Simulation summary

Q: What does LAK on r2SCAN geometries give for an O atom (bonded to 4 In; 3.55 Å from the defect) at interstitial H (charge +1; as a hydroxyl; nearest metals Ga at 2.3 Å, Zn at 2.3 Å, Zn at 2.7 Å, Ga at 2.8 Å and In at 3.0 Å) in a-InGaZnO4 (low density, 5.53 g/cc) (remark: such values missed their lab check; a learned potential made the glass; the sign means little, as η is near 1)?
A: The ¹⁷O quadrupolar coupling constant C_Q is 1.92 MHz.

Q: What does LAK on r2SCAN geometries give for an O atom (of a hydroxyl; neighbours In at 2.17 Å (which has 6 O), In at 2.20 Å (6 O); H at 0.972 Å; 0.97 Å from the defect) at interstitial H (charge -1; as a hydroxyl; nearest metals In at 2.4 Å, In at 2.6 Å, Zn at 2.7 Å, Zn at 2.7 Å and In at 2.8 Å) in amorphous oxide of In and Zn in the atomic ratio 2:1 (remark: such values missed their lab check; a learned potential made the glass; it may ionize in a larger cell; metals trap two of the electrons, and in HSE06 such forms are almost never as stable as charge +1)?
A: The ¹⁷O quadrupolar coupling constant C_Q is -5.91 MHz and the asymmetry parameter η of the electric field gradient tensor is 0.47.

Q: What does LAK on r2SCAN geometries give for an O atom (neighbours Ga at 1.83 Å (which has 4 O), Ga at 1.92 Å (3 O), In at 2.14 Å (6 O); 3.02 Å from the defect) at an O vacancy holding one H (charge -1; as H on metal; the missing O was bonded to 1 In and 2 Ga; nearest metals Ga at 1.3 Å, Ga at 1.8 Å, In at 2.4 Å, Ga at 3.1 Å and Ga at 3.6 Å) in amorphous oxide of In and Ga in the atomic ratio 1:5 (remark: such values missed their lab check; a learned potential made the glass; the structure isn't a minimum in HSE06; it may ionize in a larger cell; metals trap two of the electrons, and in HSE06 such forms are almost never as stable as charge +1)?
A: The ¹⁷O quadrupolar coupling constant C_Q is 3.42 MHz and the asymmetry parameter η of the electric field gradient tensor is 0.84.

Task: estimate the LAK on r2SCAN geometries result for an O atom (bonded to 2 In and 1 Zn at 1.89 to 2.09 Å) in amorphous oxide of In and Zn in the atomic ratio 5:1 (defect-free, quenched sample 5) (remark: such values missed their lab check; a learned potential made the glass).
Answer: ¹⁷O quadrupolar coupling constant C_Q 4.87 MHz